First-principles data

[r²SCAN] AuIn4PtY2 (space group No. 38): E_form = -0.77 eV atom⁻¹
[r²SCAN] Ge2SSc3 (space group No. 71): E_form = -1.25 eV atom⁻¹
[r2SCAN+rVV10] C4H13Na5O16P2 (space group No. 15): E_form = -1.46 eV atom⁻¹
[r²SCAN] CoFeHfIn (space group No. 216): E_form = -0.13 eV atom⁻¹
[r²SCAN] AcScWO6 (space group P-31c): E_form = -3.25 eV atom⁻¹
[r²SCAN] La3Ir8Sn (space group R3m): E_form = -0.55 eV atom⁻¹
[r²SCAN] O12Os3PaTl2 (space group No. 166): E_form = -1.58 eV atom⁻¹
[r²SCAN] CsLi2F3 (space group Cmcm): E_form = -3.02 eV atom⁻¹